tetragonal BaCoRhGe<sub>2</sub> (I-4m2, tetragonal) by PBEsol (remark: without LO-TO splitting) → ω<sub>max</sub>(Γ) 286 cm-1